Simulation summary

compound & space group & system & method & result \\
\hline
Hf$_4$PdPt & P4/mmm, no. 123 & - & PBEsol+DMFT & maximum dynamically screened moment of a d shell in the paramagnetic state 0.000 μB; maximum instantaneous local moment of a d shell 0.809 μB; effective mass enhancement 1.004 \\
Ga$_2$Ru & Fddd, no. 70 & - & PBEsol+DMFT & maximum dynamically screened moment of a d shell in the paramagnetic state 0.000 μB; maximum instantaneous local moment of a d shell 1.460 μB \\
Ca$_5$MnSe$_6$ & C2/m, no. 12 & - & PBEsol+DMFT & maximum dynamically screened moment of a d shell in the paramagnetic state 4.854 μB; maximum instantaneous local moment of a d shell 4.869 μB \\
GdCr$_2$Ge$_2$ & I4/mmm & - & PBEsol+DMFT & maximum dynamically screened moment of a d shell in the paramagnetic state 2.226 μB; maximum instantaneous local moment of a d shell 2.906 μB \\
BaLaP$_2$Pd$_2$ & P$\bar{3}$m1, no. 164 & -3.6% (0001) biaxial strain & PBEsol+DMFT & maximum dynamically screened moment of a d shell in the paramagnetic state 0.018 μB; maximum instantaneous local moment of a d shell 0.713 μB; effective mass enhancement 1.013 \\
Ga$_2$InP$_4$Ti & P$\bar{4}$2m, no. 111 & - & PBEsol+DMFT & maximum dynamically screened moment of a d shell in the paramagnetic state 0.774 μB; maximum instantaneous local moment of a d shell 1.636 μB; effective mass enhancement 1.915 \\
Co$_5$Ir$_3$ & Pmm2, no. 25 & - & PBEsol+DMFT & maximum dynamically screened moment of a d shell in the paramagnetic state 0.910 μB; maximum instantaneous local moment of a d shell 1.668 μB; effective mass enhancement 1.835 \\
InNi$_3$Pd$_3$Sn & Pm, no. 6 & -1% (010) biaxial strain & PBEsol+DMFT & maximum dynamically screened moment of a d shell in the paramagnetic state 0.253 μB; maximum instantaneous local moment of a d shell 1.003 μB; effective mass enhancement 1.799 \\
Co3CuNi4 & P4/mmm & on the lattice of Co3CuAl4 & PBEsol+DMFT & maximum dynamically screened moment of a d shell in the paramagnetic state 1.691 μB; maximum instantaneous local moment of a d shell 1.895 μB \\
AlTi$_3$ & Pm$\bar{3}$n, no. 223 & lattice fixed to that of V$_3$Al & PBEsol+DMFT & maximum dynamically screened moment of a d shell in the paramagnetic state 0.222 μB; maximum instantaneous local moment of a d shell 1.673 μB; effective mass enhancement 1.243 \\
AlCuNi$_2$ & P4/mmm, no. 123 & - & PBEsol+DMFT & maximum dynamically screened moment of a d shell in the paramagnetic state 0.039 μB; maximum instantaneous local moment of a d shell 0.960 μB; effective mass enhancement 1.224 \\
VAl2Fe & I-4m2 & - & PBEsol+DMFT & maximum dynamically screened moment of a d shell in the paramagnetic state 0.587 μB; maximum instantaneous local moment of a d shell 1.917 μB; effective mass enhancement 1.589 \\